H₃PO₄ attack on a Si(OSiH₃)(OH)₂-OH cluster representing SiO₂ with Si–O bond rupture in aqueous medium, 3 extra explicit H2O, [etchant] = 1 M, associative pathway by ωB97M-V/SMD//B3LYP-D4 (remark: this method missed its lab check) → gas-phase electronic part of the Gibbs energy barrier at 25 °C -95.0 kJ/mol, continuum solvation part of the Gibbs energy barrier at 25 °C 93.6 kJ/mol, zero-point part of the Gibbs energy barrier at 25 °C -1.3 kJ/mol, thermal enthalpy part of the Gibbs energy barrier at 25 °C -2.2 kJ/mol, entropic (-TΔS) part of the Gibbs energy barrier at 25 °C 59.2 kJ/mol
Si(CH₃)₃-OSiH₃ + H2O reaction (aqueous, HF-assisted, Si-O cleavage, low-k OSG cluster model), direct reaction in 1 M etchant without forming an adduct, 3 extra explicit solvent waters by ωB97M-V/SMD//B3LYP-D4 (remark: this method missed its lab check) → gas-phase electronic part of the Gibbs energy barrier at 25 °C 102.9 kJ/mol, continuum solvation part of the Gibbs energy barrier at 25 °C -56.0 kJ/mol, zero-point part of the Gibbs energy barrier at 25 °C 6.9 kJ/mol, thermal enthalpy part of the Gibbs energy barrier at 25 °C -0.6 kJ/mol, entropic (-TΔS) part of the Gibbs energy barrier at 25 °C 54.9 kJ/mol
the aqueous cleavage of the Ta-O bond of TaO(OH)2-OTaO(OH)2 (a cluster model of Ta2O5) by H2O2 (keeping its O-O bond), 3 further explicit waters, etchant at 1 mol/L, a path on which the metal first binds the new group by ωB97M-V/SMD//B3LYP-D4 (remark: this method missed its lab check; the metal has fewer neighbors than in many solids, so may react far more easily than its film; the metal may hold too few waters; ωB97M-V's barriers on metals are below measured ones; forms with a further bridge, which can be much lower, were left out) → gas-phase electronic part of the Gibbs energy barrier at 25 °C 61.5 kJ/mol, continuum solvation part of the Gibbs energy barrier at 25 °C 6.5 kJ/mol, zero-point part of the Gibbs energy barrier at 25 °C -4.9 kJ/mol, thermal enthalpy part of the Gibbs energy barrier at 25 °C -0.5 kJ/mol, entropic (-TΔS) part of the Gibbs energy barrier at 25 °C -0.6 kJ/mol
hydrolysis of the Al–Sb bond in the AlSb cluster model Al(OH)₂(H₂O)-SbH₂ by H2O in aqueous solution, +3 explicit H2O, pure H2O, hydrolysis by ωB97M-V/SMD//B3LYP-D4 (remark: this method missed its lab check; the metal has fewer neighbors than in many solids, so may react far more easily than its film; the metal may hold too few waters; ωB97M-V's barriers on metals are below measured ones) → gas-phase electronic part of the Gibbs energy barrier at 25 °C 85.4 kJ/mol, continuum solvation part of the Gibbs energy barrier at 25 °C -70.5 kJ/mol, zero-point part of the Gibbs energy barrier at 25 °C 0.0 kJ/mol, thermal enthalpy part of the Gibbs energy barrier at 25 °C -3.3 kJ/mol, entropic (-TΔS) part of the Gibbs energy barrier at 25 °C 8.0 kJ/mol
oxidation of the Ga–Sb bond in the GaSb cluster model GaCl₂(H₂O)-SbH₂ by H₂O₂ in aqueous solution, extra explicit H2O: 3, etchant: 1 mol/L, reaction type: multistep oxidation by ωB97M-V/SMD//B3LYP-D4 (remark: this method missed its lab check; B3LYP-D4 and ωB97M-V disagree, so the saddle may be misplaced; probably too high, as this functional overestimates saddles with a long O-O bond; the metal has fewer neighbors than in many solids, so may react far more easily than its film; the metal may hold too few waters; ωB97M-V's barriers on metals are below measured ones) → gas-phase electronic part of the Gibbs energy barrier at 25 °C -9.8 kJ/mol, continuum solvation part of the Gibbs energy barrier at 25 °C 71.0 kJ/mol, zero-point part of the Gibbs energy barrier at 25 °C -2.6 kJ/mol, thermal enthalpy part of the Gibbs energy barrier at 25 °C 0.3 kJ/mol, entropic (-TΔS) part of the Gibbs energy barrier at 25 °C 52.3 kJ/mol
aqueous cleavage of the Si-H bond of Si(OSiH3)3-H (a cluster model of silicon's native oxide) by water (helped by HF), 3 extra explicit H2O, [etchant] = 1 M, associative pathway by ωB97M-V/SMD//B3LYP-D4 (remark: this method missed its lab check) → gas-phase electronic part of the Gibbs energy barrier at 25 °C 85.5 kJ/mol, continuum solvation part of the Gibbs energy barrier at 25 °C -36.5 kJ/mol, zero-point part of the Gibbs energy barrier at 25 °C 2.6 kJ/mol, thermal enthalpy part of the Gibbs energy barrier at 25 °C -4.1 kJ/mol, entropic (-TΔS) part of the Gibbs energy barrier at 25 °C 67.2 kJ/mol
aqueous reaction between HF and Si(OH)F₂-H that breaks the Si–H bond, 3 extra explicit H2O, [etchant] = 1 M, associative pathway by ωB97M-V/SMD//B3LYP-D4 (remark: this method missed its lab check) → gas-phase electronic part of the Gibbs energy barrier at 25 °C 76.9 kJ/mol, continuum solvation part of the Gibbs energy barrier at 25 °C -59.2 kJ/mol, zero-point part of the Gibbs energy barrier at 25 °C 1.3 kJ/mol, thermal enthalpy part of the Gibbs energy barrier at 25 °C 0.5 kJ/mol, entropic (-TΔS) part of the Gibbs energy barrier at 25 °C 44.2 kJ/mol
H₃O⁺-promoted hydrolysis of the Si–N bond of the Si3N4 model cluster Si(NH₂)₃-NH₂ in water, 3 extra explicit H2O, [etchant] = 1 M, associative pathway by ωB97M-V/SMD//B3LYP-D4 (remark: this method missed its lab check; ωB97M-V's Si-N barriers are far below those from measured etch rates) → gas-phase electronic part of the Gibbs energy barrier at 25 °C 20.2 kJ/mol, continuum solvation part of the Gibbs energy barrier at 25 °C 36.1 kJ/mol, zero-point part of the Gibbs energy barrier at 25 °C -12.9 kJ/mol, thermal enthalpy part of the Gibbs energy barrier at 25 °C 2.7 kJ/mol, entropic (-TΔS) part of the Gibbs energy barrier at 25 °C -7.1 kJ/mol